Calculated properties

formula  case  method  remark  local s spin magnetization inside the PAW sphere [electrons]  l = 1 projected spin population in the atom's PAW augmentation sphere [electrons]  local d spin magnetization in the PAW sphere [electrons]
amorphous In-Zn mixed oxide with a molar In-to-Zn ratio of 1:3  In atom (neighbours O at 2.12, 2.16, 2.21, 2.23, 2.28 and 2.28 Å; nearest metal Zn at 3.05 Å; 3.59 Å from the defect) at an O vacancy (charge +1; the missing O was bonded to 2 In and 1 Zn; nearest metals Zn at 1.8 Å, In at 2.2 Å, In at 2.3 Å, Zn at 3.2 Å and Zn at 3.3 Å)  HSE06 on r2SCAN geometries  a learned potential made the glass; it may ionize in a larger cell; this form is never the stable one in HSE06  0.002  0.000  0.000